Computed values

Task: estimate the r²SCAN+U+rVV10 result for Bi$_2$CoSnO$_6$ (space group C2/c).
Answer: density 8.74 g cm⁻³ and E$_{compound}$ − E$_{competing}$ phases 31 meV atom⁻¹

Q: What does r²SCAN+rVV10 give for Cu$_2$Sn$_2$O$_5$ (space group P1)?
A: The density is 6.81 g cm⁻³, the E$_{compound}$ − E$_{competing}$ phases is 65 meV atom⁻¹, the cohesive energy E$_c$ is 4.69 eV/atom and the electronic density of states at the Fermi level N(E$_F$) is 0.04 per eV per atom.

Task: estimate the DFT-r2SCAN result for Ca$_4$SnBi$_4$ (space group P-43n).
Answer: density 5.98 g cm⁻³, E$_{compound}$ − E$_{competing}$ phases 71 meV atom⁻¹ and cohesive energy E$_c$ 3.07 eV/atom

Q: What does DFT-r2SCAN give for KV$_4$S$_8$ (space group P-6m2)?
A: The density is 2.81 g cm⁻³, the E$_{compound}$ − E$_{competing}$ phases is -1 meV atom⁻¹ and the cohesive energy E$_c$ is 4.50 eV/atom.

Q: What does DFT-r2SCAN give for Mg$_2$AlNbO$_6$ (space group R3)?
A: The density is 4.37 g cm⁻³, the E$_{compound}$ − E$_{competing}$ phases is 52 meV atom⁻¹ and the cohesive energy E$_c$ is 6.09 eV/atom.

Task: estimate the DFT-r2SCAN result for Ca$_3$Hf$_2$Ge (space group P2$_1$/m).
Answer: density 5.06 g cm⁻³, E$_{compound}$ − E$_{competing}$ phases 62 meV atom⁻¹, cohesive energy E$_c$ 4.11 eV/atom and electronic density of states at the Fermi level N(E$_F$) 0.37 per eV per atom

Q: What does DFT-r2SCAN give for BaPtI$_6$ (space group R-3) (spin polarization neglected)?
A: The density is 5.57 g cm⁻³ and the cohesive energy E$_c$ is 2.77 eV/atom.

Task: estimate the r²SCAN+rVV10 result for RuIr$_2$O$_7$ (space group P4$_2$/mmc).
Answer: density 8.19 g cm⁻³, E$_{compound}$ − E$_{competing}$ phases 172 meV atom⁻¹, cohesive energy E$_c$ 4.99 eV/atom and electronic density of states at the Fermi level N(E$_F$) 0.42 per eV per atom

Q: What does DFT-r2SCAN give for ZrTiGe$_2$N$_5$ (space group P2$_1$/m)?
A: The density is 5.47 g cm⁻³, the E$_{compound}$ − E$_{competing}$ phases is 82 meV atom⁻¹, the cohesive energy E$_c$ is 5.58 eV/atom and the electronic density of states at the Fermi level N(E$_F$) is 0.12 per eV per atom.

Q: What does DFT-r2SCAN give for Y$_2$MoN$_4$ (space group Fddd)?
A: The density is 5.28 g cm⁻³, the E$_{compound}$ − E$_{competing}$ phases is -16 meV atom⁻¹ and the cohesive energy E$_c$ is 6.09 eV/atom.

Q: What does DFT-r2SCAN give for SrRuO$_5$ (space group P-1)?
A: The density is 3.91 g cm⁻³, the E$_{compound}$ − E$_{competing}$ phases is 90 meV atom⁻¹, the cohesive energy E$_c$ is 4.65 eV/atom and the electronic density of states at the Fermi level N(E$_F$) is 0.34 per eV per atom.

Q: What does r²SCAN+rVV10 give for AuScO (space group Pbam)?
A: The density is 9.62 g cm⁻³, the E$_{compound}$ − E$_{competing}$ phases is 94 meV atom⁻¹, the cohesive energy E$_c$ is 6.01 eV/atom and the electronic density of states at the Fermi level N(E$_F$) is 0.15 per eV per atom.